DFT results

tetragonal SrCaZr<sub>2</sub>O<sub>6</sub> in P4/mmm | PBE | a-axis lattice constant: 4.146 Å | c-axis lattice parameter: 8.292 Å | density ρ: 4.731 g cm⁻³ | mean nearest-neighbour (NN) spacing: 2.239 Å
tetragonal Ba<sub>3</sub>ZrTi<sub>2</sub>O<sub>9</sub> in P4mm | PBEsol | a-axis lattice constant: 4.064 Å | c-axis lattice parameter: 12.17 Å | density ρ: 6.138 g cm⁻³ | mean nearest-neighbour (NN) spacing: 2.151 Å | shortest center-to-vertex distance in the O coordination polyhedron: 1.873 Å | longest O–neighbour distance in the first coordination sphere: 2.069 Å
trigonal PtAuNi<sub>2</sub>Si<sub>2</sub> in P3m1 | LDA | a-axis lattice constant: 3.835 Å | c-axis lattice parameter: 6.340 Å | density ρ: 11.63 g cm⁻³ | mean nearest-neighbour (NN) spacing: 2.305 Å | shortest center-to-vertex distance in the Ni coordination polyhedron: 2.170 Å | longest Ni–neighbour distance in the first coordination sphere: 2.881 Å
orthorhombic Ta<sub>7</sub>TiC<sub>8</sub> in Pmmm, +1.6% equibiaxial strain in (001) | PBE | a-axis lattice constant: 3.205 Å | b-axis length: 4.543 Å | c-axis lattice parameter: 12.50 Å | density ρ: 12.87 g cm⁻³ | mean nearest-neighbour (NN) spacing: 2.234 Å | shortest center-to-vertex distance in the C coordination polyhedron: 2.219 Å
FeCoSi4 in R-3m, -2.4% uniaxial strain along [1-100] | PBEsol | a-axis lattice constant: 3.720 Å | c-axis lattice parameter: 18.69 Å | density ρ: 4.971 g cm⁻³ | mean nearest-neighbour (NN) spacing: 2.302 Å | shortest center-to-vertex distance in the Fe coordination polyhedron: 2.306 Å | longest Fe–neighbour distance in the first coordination sphere: 2.321 Å
trigonal GeSi<sub>2</sub>C<sub>2</sub>Sn in P3m1 | rev-vdW-DF2 | a-axis lattice constant: 3.095 Å | c-axis lattice parameter: 11.23 Å | density ρ: 4.840 g cm⁻³ | mean nearest-neighbour (NN) spacing: 2.051 Å
rhombohedral Mg<sub>2</sub>CdZn<sub>2</sub>O<sub>5</sub> in R3m, uniaxial strain ε = -1% along [11-20] | PBE | a-axis lattice constant: 3.327 Å | c-axis lattice parameter: 41.32 Å | density ρ: 4.710 g cm⁻³ | mean nearest-neighbour (NN) spacing: 2.007 Å | shortest center-to-vertex distance in the Cd coordination polyhedron: 2.175 Å | longest Cd–neighbour distance in the first coordination sphere: 2.232 Å
trigonal ordered Cd<sub>0.5</sub>Hg<sub>0.5</sub>Te in P3m1 | PBEsol | a-axis lattice constant: 4.586 Å | c-axis lattice parameter: 7.516 Å | density ρ: 6.892 g cm⁻³ | mean nearest-neighbour (NN) spacing: 2.809 Å | shortest center-to-vertex distance in the Hg coordination polyhedron: 2.816 Å | longest Hg–neighbour distance in the first coordination sphere: 2.823 Å